HfSnO4 (0 0 1) (space group P21/c), film 5.3 angstroms in thickness by LDA => E_vac − E_VBM 7.14 eV